First-principles data

1. In2Sc2YN5 [R3m, no. 160], point defect Ti_Y, 1/4 substitution: r2SCAN+D3(BJ) substitution energy E_sub 0.87 eV
2. 4H-SiC, point defect P_Si (site 1 of 2), +1% biaxial strain in the (0001) plane, 1/16 doping: PET-OMat-S+D3(BJ) (machine-learned potential) substitution energy E_sub 0.99 eV
3. ZnMgSiO4 [Imma, no. 74], point defect B_Si, 1/8 substitution: DFT-PBEsol substitution energy E_sub 3.73 eV
4. rock salt TiN [Fm-3m, no. 225], point defect P_N, 1/16 substitution: PET-OMat-S (machine-learned potential) substitution energy E_sub 3.82 eV
5. Mn6Ni16P7 [Fm-3m], C substituting for P (site 1 of 2), 1 in 7: DFT-PBEsol substitution energy E_sub 2.77 eV
6. Ge3N4 [I-43d], Ga substituting for Ge, 1 in 12: DFT-r2SCAN (remark: doubtful: it includes the strain energy of another functional's geometry) substitution energy E_sub 0.59 eV
7. GaIn2Sb3 [Cm, no. 8], point defect Sn_Ga, 1/5 substitution: SevenNet-0+D3(BJ) (machine-learned potential) substitution energy E_sub 0.35 eV
8. GaInO3 [R32, no. 155], point defect F_O (next to 2 Ga), 1/24 substitution: DFT-r2SCAN (remark: doubtful: it includes the strain energy of another functional's geometry) substitution energy E_sub 0.43 eV
9. InGaSeTe [R3m], As substituting for Se, under -2.4% of biaxial strain in the (0001) plane (on the ordered crystal's own axes), 1 in 7: DFT (LDA) (remark: doubtful: it includes the strain energy of another functional's geometry) substitution energy E_sub 1.27 eV
10. GeSiCSn [P3m1, no. 156], point defect Sb_Sn, 1/9 substitution: SevenNet-l3i5 (machine-learned potential) substitution energy E_sub 0.51 eV
11. Ga4NbHf [Pmmm, no. 47], point defect W_Nb, 1/6 substitution: DFT-PBE substitution energy E_sub 1.55 eV
12. rock salt ZrN, point defect F_N, 1/16 substitution: RPBE (remark: doubtful: it includes the strain energy of another functional's geometry) substitution energy E_sub 0.26 eV
13. ordered HgS0.5Se0.5 [P3m1, no. 156], point defect Sb_S (site 1 of 2), 1/8 substitution: MACE-MPA-0 (machine-learned potential) substitution energy E_sub 0.86 eV
14. Cd2ZnTe3 [Cm], In substituting for Zn, 1 in 5: r2SCAN+rVV10 substitution energy E_sub 1.11 eV
15. SnCs2I6 [Fm-3m, no. 225], point defect Ti_Sn, 1/4 substitution: DFT (LDA) (remark: doubtful: it includes the strain energy of another functional's geometry) substitution energy E_sub -2.29 eV
16. SiS2 [P21/c, no. 14], point defect B_Si, 1/12 substitution: vdW-DF-cx (remark: doubtful: it includes the strain energy of another functional's geometry) substitution energy E_sub 1.79 eV
17. NbTaLi2O6 [R3, no. 146], point defect Pd_Li (site 2 of 2), 1/8 substitution: DFT-PBE (remark: doubtful: it includes the strain energy of another functional's geometry) substitution energy E_sub 5.26 eV
18. ZnNi3O4 [R-3m], Ga substituting for Ni, 1 in 12: DFT-PBEsol substitution energy E_sub -1.48 eV
19. fluorite-type TiH2, point defect Fe_Ti, 1/8 substitution: DFT-r2SCAN substitution energy E_sub 2.18 eV
20. CaHF [F-43m, no. 216], point defect Ba_Ca, 1/8 substitution: DFT (LDA) (remark: doubtful: it includes the strain energy of another functional's geometry) substitution energy E_sub 1.04 eV
21. Fe2YSi2 [I4/mmm, no. 139], point defect In_Si, 1/10 substitution: DFT-PBEsol substitution energy E_sub 2.87 eV
22. ordered Mg0.5Zn0.5O [Cm, no. 8], point defect Sn_Zn (site 2 of 3), 1/6 substitution: DFT-r2SCAN (remark: doubtful: it includes the strain energy of another functional's geometry) substitution energy E_sub 2.27 eV
23. Ti2ZnCdO6 [R3, no. 146], point defect Cu_Zn, 1/4 substitution: DFT-PBEsol substitution energy E_sub 2.38 eV
24. Cu3Au-type Pt3V, point defect Ta_V, 1/8 substitution: DFT-PBE substitution energy E_sub -0.82 eV